HSE run on CsPo (Pbam), +1% biaxial strain in the (001) plane finished: d_max from Po to its first coordination shell = 2.977 Å, ε⊥ (normal to the (001) plane) = -0.512 %
HSE run on Ge4SPoTe2 (Fmm2) finished: d_max from Po to its first coordination shell = 3.149 Å